Compound  System  Method  Remark  Result
Si-Si scission by OH⁻(aq) (Si model cluster: SiF3-SiH3)  associative pathway, 3 additional explicit waters, etchant concentration 1 mol/L  ωB97M-V/C-PCM//B3LYP-D4  this method missed its lab check; in ωB97M-V/SMD it lies below a neighboring minimum, so is no barrier from that side  Gibbs free energy of TS2 (2 H transfers) relative to the separated reactants at 25 °C 10.4 kJ mol⁻¹
H3PO4-mediated Si–O bond cleavage of SiH3-OH in water  associative pathway, 3 additional explicit waters, etchant concentration 1 mol/L  ωB97M-V/C-PCM//B3LYP-D4  this method missed its lab check; no saddle was found, so a constrained structure stands in for it  Gibbs energy at 25 °C of the second transition state, where the silicon–oxygen bond breaks, referenced to infinitely separated reactants 28.2 kJ mol⁻¹
the aqueous cleavage of the In-O bond of In(OH)F(H2O)-OIn(OH)2(H2O) (a cluster model of In2O3) by H2O2 (keeping its O-O bond)  3 further explicit waters, etchant at 1 mol/L, a path on which the metal first binds the new group  PBE0-D3(BJ)/SMD//B3LYP-D4  this method missed its lab check; in ωB97M-V/SMD it lies below a neighboring minimum, so is no barrier from that side; includes the metal's uptake of water; the metal may hold too few waters; forms with a further bridge, which can be much lower, were left out  ΔG‡(TS2, H transfer) measured from the separated reactants at 25 °C -36.1 kJ mol⁻¹
aqueous cleavage of the Si-O bond of SiF2-O in the ring SiF2O(SiH2O)4 (a cluster model of SiO2) by water (helped by H3PO4)  associative pathway, 3 additional explicit waters, etchant concentration 1 mol/L  ωB97M-V/C-PCM//B3LYP-D4  this method missed its lab check; in ωB97M-V/SMD it lies below a neighboring minimum, so is no barrier from that side  ΔG‡(TS2, H transfer) measured from the separated reactants at 25 °C 46.2 kJ mol⁻¹
aqueous-phase silicon–nitrogen bond hydrolysis assisted by H2SO4 in silicon nitride modeled as the Si(NH2)2(OH)-NHSiH3 cluster  3 more waters included explicitly, 1 mol dm⁻³ etchant with its components already associated, proceeds associatively  PBE0-D3(BJ)/SMD//B3LYP-D4  this method missed its lab check; in ωB97M-V/SMD it lies below a neighboring minimum, so is no barrier from that side  ΔG‡(TS2, H transfer) measured from the separated reactants at 25 °C -65.3 kJ mol⁻¹; ΔG(isolated reactants → H-transfer TS4) at 25 °C -62.8 kJ mol⁻¹
the aqueous cleavage of the Si-Ge bond of SiH(SiH3)2-GeH3 (a cluster model of SiGe) by water  3 further explicit waters, in pure water, direct path with no adduct  LC-ωPBE-D3(BJ)/SMD//B3LYP-D4  this method missed its lab check; in ωB97M-V/SMD it lies below a neighboring minimum, so is no barrier from that side  ΔG‡(TS2, H transfer) measured from the separated reactants at 25 °C 146.3 kJ mol⁻¹
aqueous-phase silicon–nitrogen bond hydrolysis assisted by H3PO4 in silicon nitride modeled as the Si(NH2)3-NHSiH3 cluster  associative pathway, 3 additional explicit waters, etchant concentration 1 mol/L  ωB97M-V/C-PCM//B3LYP-D4  this method missed its lab check; in ωB97M-V/SMD it lies below a neighboring minimum, so is no barrier from that side  ΔG‡(TS2, H transfer) measured from the separated reactants at 25 °C 25.0 kJ mol⁻¹; Gibbs free energy of TS3 (3 H transfers) relative to the separated reactants at 25 °C 22.0 kJ mol⁻¹; ΔG(isolated reactants → H-transfer TS4) at 25 °C -29.8 kJ mol⁻¹
neutral Si–O bond hydrolysis in Si(OH)2F–OSiH3 (SiO2 cluster model) in water  associative reaction in pure water with 3 more waters included explicitly  ωB97M-V/C-PCM//B3LYP-D4  this method missed its lab check; in ωB97M-V/SMD it lies below a neighboring minimum, so is no barrier from that side  ΔG‡(TS2, H transfer) measured from the separated reactants at 25 °C 53.5 kJ mol⁻¹
the aqueous cleavage of the Si-Si bond of SiH(OH)-SiH2 in the ring SiH(OH)(SiH2)3 (a cluster model of amorphous silicon) by F⁻  3 further explicit waters, etchant at 1 mol/L, associative path  ωB97M-V/C-PCM//B3LYP-D4  this method missed its lab check; in ωB97M-V/SMD it lies below a neighboring minimum, so is no barrier from that side  free energy of the second transition state (Si–Si bond breaking) with respect to the isolated reactants at 25 °C 9.4 kJ mol⁻¹
the aqueous cleavage of the Si-O bond of Si-OH at a corner of the cage Si4O6, whose other corners bear H (a cluster model of SiO2) by HF with H3O⁺  3 further explicit waters, etchant at 1 mol/L, its parts already together, associative path  r²SCAN-D4/SMD//B3LYP-D4  this method missed its lab check; in ωB97M-V/SMD it lies below a neighboring minimum, so is no barrier from that side  ΔG‡(TS2, H transfer) measured from the separated reactants at 25 °C 30.7 kJ mol⁻¹
OH⁻ attack on SiH(SiH3)2-H (a cluster representing silicon) with Si–H cleavage in water  associative pathway, 2 additional explicit waters, etchant concentration 1 mol/L  LC-ωPBE-D3(BJ)/SMD//B3LYP-D4  this method missed its lab check; no saddle was found, so a constrained structure stands in for it  Gibbs energy at 25 °C of the second transition state, where the silicon–hydrogen bond breaks, referenced to infinitely separated reactants 69.5 kJ mol⁻¹
OH⁻ attack on the germanium model cluster Ge(GeH3)2(OH)-H in water with cleavage of the Ge–H bond  associative pathway, 3 additional explicit waters, etchant concentration 1 mol/L  r²SCAN-D4/SMD//B3LYP-D4  this method missed its lab check; no saddle was found, so a constrained structure stands in for it  Gibbs energy at 25 °C of the second transition state, where the germanium–hydrogen bond breaks, referenced to infinitely separated reactants 93.5 kJ mol⁻¹
Ga–As bond cleavage in GaCl2(H2O)-AsH2 (a cluster model of GaAs) by OH⁻ in aqueous solution  3 extra explicit H2O, [etchant] = 1 M, hydrolysis pathway  PBE0-D3(BJ)/SMD//B3LYP-D4  this method missed its lab check; in ωB97M-V/SMD it lies below a neighboring minimum, so is no barrier from that side; includes the metal's uptake of water; the metal may hold too few waters  ΔG‡(TS2, H transfer) measured from the separated reactants at 25 °C 16.0 kJ mol⁻¹
Si–O bond-breaking step in the wet etching of SiO2 (modeled by the Si(OSiH3)3-OH cluster) by aqueous HF with acetic acid  3 more waters included explicitly, 1 mol dm⁻³ etchant with its components already associated, proceeds associatively  ωB97M-V/SMD//B3LYP-D4  this method missed its lab check; in ωB97M-V/SMD it lies below a neighboring minimum, so is no barrier from that side  ΔG‡(TS2, H transfer) measured from the separated reactants at 25 °C 39.0 kJ mol⁻¹
the aqueous oxidation of the Ge-H bond of GeF3-H by H2O2  3 further explicit waters, etchant at 1 mol/L, multistep oxidation  PBE0-D3(BJ)/SMD//B3LYP-D4  this method missed its lab check; in ωB97M-V/SMD it lies below a neighboring minimum, so is no barrier from that side  ΔG‡(TS2, H transfer) measured from the separated reactants at 25 °C 36.7 kJ mol⁻¹
oxidation of the Si-Si bond in the silicon cluster model SiF3-SiH3 by H2O2 in aqueous solution  3 extra explicit H2O, [etchant] = 1 M, multistep oxidation pathway  DLPNO-CCSD(T)/CBS//B3LYP-D4 plus ωB97M-V/SMD solvation  this method missed its lab check; in ωB97M-V/SMD it lies below a neighboring minimum, so is no barrier from that side  ΔG‡(TS2, H transfer) measured from the separated reactants at 25 °C 43.0 kJ mol⁻¹